| Formula | Space group | Case | Theory | Result |
|---|---|---|---|---|
| Re3N | #38 | (11-20) biaxial strain, ε∥ = +3% | PBEsol | lattice parameter a 7.321 Å; cell parameter along the b axis 2.750 Å; c lattice constant 5.008 Å |
| C49 HfSi2 | Cmcm | neutral H interstitial, 30-atom cell | PBE | density of states within about 0.4 eV of the Fermi energy 0.272 states/eV per atom |
| Hf5Zr3C2N6 | Pm | - | PBEsol | density of states within about 0.4 eV of the Fermi energy 0.267 states/eV per atom; mixing energy relative to Hf4CN3 and Zr4CN3 in the R-3m structure 3.733 meV per atom |
| zinc silicon nitride (ZnSiN2) | #166 | (11-20)-oriented surface, film thickness 5.6 Å | SevenNet-0+D3(BJ) (machine-learned potential) | γ_surf 1.83 J m-2 |